{"formula": "Rb4SiO4", "sg": "P-1", "case": "-3% uniaxial strain along [100]", "xc": "r²SCAN", "calculated bandgap energy [eV]": 3.34}
{"formula": "AuAgCo2In2", "sg": "P3m1", "xc": "r²SCAN", "ρ_calc [g cm⁻³]": 10.79, "mean nearest-neighbour (NN) spacing [Å]": 2.731, "length of lattice vector a [Å]": 4.551, "c-axis length [Å]": 5.598, "mean first-shell distance at the Co site [Å]": 2.905}
{"formula": "tetragonal OsTa4", "sg": "I4/m", "xc": "HISS+SOC", "DOS within ~0.2 eV of EF [states/eV per atom]": 0.451}
{"formula": "cubic TiZnF6", "sg": "Fm-3m", "case": "P = 8 GPa", "xc": "HSE06", "mean atomic volume [Å³/atom]": 13.8}
{"formula": "monoclinic CoTa", "sg": "P2_1/m", "xc": "RPA@r²SCAN", "enthalpy of formation [eV/atom]": -0.16}
{"formula": "orthorhombic Ni2Ru2WNb", "sg": "Imm2", "xc": "SevenNet-0 (machine-learned potential)", "remark": "without LO-TO splitting", "highest optical phonon frequency at Γ [1/cm]": 348}
{"formula": "tetragonal Pd2Rb3CsH8", "sg": "P-4", "xc": "HSEsol", "calculated Eg (direct) [eV]": 4.234}
{"formula": "orthorhombic ordered ScTe0.75Se0.25", "sg": "Cmmm", "case": "-1.2% uniaxial deformation along [100]", "xc": "PET-MAD-S 1.6 (machine-learned potential)", "mean atomic volume [Å³/atom]": 24.0}
{"formula": "rhombohedral ordered Hf0.75Ti0.25S2", "sg": "R-3m", "xc": "rev-vdW-DF2", "G_Hill [GPa]": 19.51, "Hill-averaged Young's modulus [GPa]": 49.98, "elastic modulus C11 [GPa]": 141.2, "elastic modulus C12 [GPa]": 27.95, "elastic modulus C13 [GPa]": 10.17}
{"formula": "Mo3Ir4Co", "sg": "Cmm2", "xc": "r²SCAN", "calculated bandgap energy [eV]": 0.00}
{"formula": "monoclinic CuLuSSe", "sg": "C2/m", "xc": "PET-OMAD-S (machine-learned potential)", "frequency of the lowest Γ-point optical mode (negative values denote imaginary frequencies) [1/cm]": 55.74}
{"formula": "ZnHfN2", "sg": "P3m1", "xc": "PET-OMAD-S+D3(BJ) (machine-learned potential)", "G_Hill [GPa]": 80.65, "Hill-averaged Young's modulus [GPa]": 214.1, "elastic modulus C11 [GPa]": 383.4, "elastic modulus C12 [GPa]": 142.5, "elastic modulus C13 [GPa]": 107.3, "elastic modulus C33 [GPa]": 383.2}
{"formula": "Ag8In3", "sg": "C2/m", "case": "+3.6% shear strain between [100] and [010]", "xc": "PBEsol", "DOS within ~0.4 eV of EF [states/eV per atom]": 0.272, "strain-induced change in total energy [meV/atom]": 4.001, "tangential stress [GPa]": 1.877}
{"formula": "cubic NbHfSrNaO6", "sg": "F-43m", "case": "+3% (001) biaxial strain, out-of-plane dimension fixed", "xc": "PBE0@PBE", "calculated Eg (direct) [eV]": 4.922}
{"formula": "SbS", "sg": "P-3m1", "xc": "r²SCAN+D3(BJ)", "enthalpy of formation [eV/atom]": -0.24}
{"formula": "Ba2Ca2LiZn", "sg": "Amm2", "xc": "PBEsol", "remark": "doubtful", "mean nearest-neighbour (NN) spacing [Å]": 3.130, "c-axis length [Å]": 23.02, "average Li-site bond length (2 nearest neighbors) [Å]": 2.722}